Simulation summary

| formula | system | functional | remark | b(⁹¹Zr) (axial hf coupling, A∥ = a + 2b) [MHz] |
|---|---|---|---|---|
| baddeleyite (zirconium oxide) | N atom occupying an O lattice site paired with H at an interstitial site, charge +1, spin 1/2, on the O site with 3 Zr at a mean 2.09 Å, about C1 symmetry, nucleus: Zr with 6 O at 2.05 to 2.23 Å and 1 N at 2.37 Å, 2.37 Å from the atom with the most spin | r2SCAN on HSE06 geometries | this charge is never the stable one; the isotropic part lacks core polarization; in a test radical the isotropic part was over 25% off the all-electron value | -4.22 |